DFT results

At the DFT (r2SCAN) level, Mg2TiO4 [C2/m] shows a magnetic moment of 0.00 μB per atom.
According to DFT (r2SCAN), Mn3Si2Se6 [P-31c] has a shear modulus μ of 28 GPa and an E-modulus of 70 GPa.